DFT results

Formula  Symmetry  Case  Functional  Remark  Result
H/Si(110) at 1 ML coverage (one H atop each surface Si)  -  band of the Si-H stretch of SiH bonded to three Si (the lower in wavenumber of 2 such; one mode per cell) at the reacting site after the step Si-H* + SiMe3(NMe2) → Si-SiMe3* + HNMe2, 1.3 nm² cell  DFT (PBEsol)  the product may have lower forms  ν̃_harm 2099 cm-1
alpha-quartz SiO2  P3221  C on Si's site next to F on O's site, charge 0, C1 symmetry, local vibrational mode: the highest of 4, mainly a stretch of O-C  RPBE at r²SCAN's lattice  its lab check passed, but had no case like this  ν_harm 1263 cm-1